{"formula": "amorphous SiO2 with 4.1 OH per nm², carrying the product of O-H* + MoCp2H2 → O-MoH(C5H5)2* + H2", "case": "reaction MoH(C5H5)2* + H2 → MoH2(C5H5)* + CpH, 1.45 nm² cell", "xc": "rev-vdW-DF2//r2SCAN+rVV10", "remark": "not checked against measurements; from a constrained structure, not a true saddle; one patch of a glass that a learned potential made; the precursor's own reaction is doubtful; the slab has a lower form", "reaction barrier from the adsorbed state [eV]": 1.86, "transition-state energy relative to the separated reactants [eV]": 1.72}
{"formula": "4H-SiC(0001), with one OH on each top Si atom", "case": "reaction O-H* + SiMe3(NMe2) → O-SiMe3* + HNMe2 (first ligand exchange), 0.98 nm² cell", "xc": "RPBE//r2SCAN+rVV10", "remark": "r2SCAN+rVV10 missed its lab check on barriers; on the hexagonally stacked one of this polytype's two terraces", "energy barrier measured from the adsorbed state [eV]": 2.45, "transition-state energy relative to the separated reactants [eV]": 2.86, "reverse reaction barrier relative to the adsorbed product state [eV]": 2.35, "overall kinetic barrier for reaction and desorption (largest cumulative climb between any state and a later one) [eV]": 2.86}
{"formula": "amorphous HfO2 film surface with an areal OH density of 6.7/nm²", "case": "reaction O-H* + Hf(MeCp)2Me(OMe) → O-Hf(MeCp)2(OMe)* + CH4 (Hf(MeCp)2Me(OMe) = methoxo(methyl)bis(methylcyclopentadienyl)hafnium), 1.19 nm² cell", "xc": "optB88-vdW//r2SCAN+rVV10", "remark": "r2SCAN+rVV10 missed its lab check on barriers; a lower path may exist; one patch of a glass that a learned potential made", "reaction barrier from the adsorbed state [eV]": 1.06, "transition-state energy relative to the separated reactants [eV]": -0.65}
{"formula": "hydrogen-passivated Si0.5Ge0.5(100)-2×1 surface with a single H bonded to every dimer atom", "case": "etch step (*Ge)2Si(OH)2 + H2O(g) + H2O(g) → (*Ge)Si(OH)3 + *GeH + H2O(g) (H2O breaking the Si-Ge back bond, with a second H2O as the proton's relay; once the site has reacted with 1 H2O), at the Si that starts bonded to O at 1.64, O at 1.65, Ge at 2.38 and Ge at 2.39 Å, whose 2.38 Å bond breaks, 1.22 nm² cell", "xc": "HSE06-D3(BJ)//r2SCAN+rVV10 with a ωB97M-V cluster correction", "remark": "r2SCAN+rVV10 missed its lab check on barriers; a higher saddle may lie on the way; one random arrangement of the alloy; the saddle covers only part of the step", "activation energy E_a with respect to the adsorbed reactant state [eV]": 1.32, "transition-state energy relative to the separated reactants [eV]": 0.35, "activation energy of the reverse reaction starting from the adsorbed products [eV]": 1.39}
{"formula": "OH/H-terminated Si(100)-(2×1), one of each per dimer, with all OH groups on the same side of the dimer row", "case": "reaction O-H* + O-HfCl3* → (O)2HfCl2* + HCl (later ligand exchange; following O-H* + HfCl4 → O-HfCl3* + HCl; the grafted Hf is bonded to one O and one OH of the surface), 1.18 nm² cell", "xc": "HSE06-D3(BJ)//r2SCAN+rVV10", "remark": "r2SCAN+rVV10 missed its lab check on barriers", "forward reaction barrier, E_a,fwd [eV]": 0.69, "reverse reaction barrier relative to the adsorbed product state [eV]": 0.35, "overall kinetic barrier for reaction and desorption (largest cumulative climb between any state and a later one) [eV]": 0.81}
{"formula": "β-Si3N4(0001) with 6.0 NH2 and 6.0 NH per nm²", "case": "reaction N-H* + SiMe3(NC4H8) → N-SiMe3* + pyrrolidine (first ligand exchange), 1.50 nm² cell", "xc": "HSE06-D3(BJ)//r2SCAN+rVV10", "remark": "r2SCAN+rVV10 missed its lab check on barriers", "energy barrier measured from the adsorbed state [eV]": 1.63, "transition-state energy relative to the separated reactants [eV]": 0.92, "reverse reaction barrier relative to the adsorbed product state [eV]": 1.78, "overall kinetic barrier for reaction and desorption (largest cumulative climb between any state and a later one) [eV]": 1.63}
{"formula": "amorphous TiO2 film surface with an areal OH density of 4.1/nm²", "case": "reaction C4H9S* + H2 → BuSH + H* at a full inhibitor layer of butanethiol (bound by BuSH + OH* → C4H9S* + H2O; 2.7 per nm²), 1.46 nm² cell", "xc": "ωB97M-V//r2SCAN+rVV10", "remark": "r2SCAN+rVV10 missed its lab check on layers' densities and losses; one patch of a glass that a learned potential made", "reaction barrier from the adsorbed state [eV]": 0.98, "transition-state energy relative to the separated reactants [eV]": 0.87, "E(adsorbed products) − E(separated reactants) [eV]": 0.50, "reaction energy from the separated reactants to the separated products [eV]": 1.62, "E_des of the gaseous product [eV]": 1.12}
{"formula": "amorphous Al2O3 with 7.2 OH per nm²", "case": "reaction C3H7Cl2Si* + H* → C3H8 + Cl2Si* at a full inhibitor layer of trichloro(propyl)silane (bound by Si(nPr)Cl3 + H* → SiC3H7Cl2* + HCl; 2.7 per nm²), 1.11 nm² cell", "xc": "optB88-vdW//r2SCAN+rVV10", "remark": "r2SCAN+rVV10 missed its lab check on layers' densities and losses; a lower path may exist; one patch of a glass that a learned potential made; the saddle may be that of another motion; the slab has a lower form", "activation energy (E_act) [eV]": 2.22}